DFT results

When N on O's site next to Zr on Al's site in alpha-Al2O3 (R-3c) (charge +1, spin 1/2, about C1 symmetry, nucleus: Al with 5 O at 1.86 to 2.00 Å and 1 N at 1.91 Å, 1.91 Å from the atom with the most spin) is calculated with HSE06 hybrid DFT, the e²qQ/h of ²⁷Al is -5.09 MHz, the asymmetry parameter η is 0.38, the integrated spin magnetization in the atom's Voronoi volume is 0.001 electrons, the PAW-sphere s spin population of the atom is -0.002 electrons, the integrated p spin density inside the atomic PAW sphere is -0.003 electrons and the d-projected spin magnetization within the atom's PAW sphere is 0.001 electrons.
When the Sc–Ge complex (Sc_Al–Ge_Al) in w-AlN (charge 0, spin 1/2, about C1 symmetry, nucleus: Al with 4 N at 1.88 to 1.89 Å, 3.17 Å from the atom with the most spin) is calculated with r²SCAN on HSE06 geometries (remark: this charge is never the stable one), the e²qQ/h of ²⁷Al is 1.66 MHz and the integrated spin magnetization in the atom's Voronoi volume is 0.014 electrons.